the reactant complex of the gas-phase oxidative addition RuCl2(CO)2 + Si2H6 → Ru(SiH3)2Cl2(CO)2 (singlet) was studied in r2SCAN-D4//ωB97X-D3(BJ) (remark: not checked against measurements), where its enthalpy change from the free reactants at 298 K equals -61.3 kJ/mol.
Within PBE0-D3(BJ)//ωB97X-D3(BJ), an intermediate species in the vapor-phase ligand exchange of MoOF₄ with Al(CH₃)₂Cl producing MoOClF₃ and Al(CH₃)₂F (singlet state, after bond formation but before bond cleavage) (remark: not checked against measurements) is found to have an enthalpy change from the free reactants at 298 K of -95.3 kJ/mol.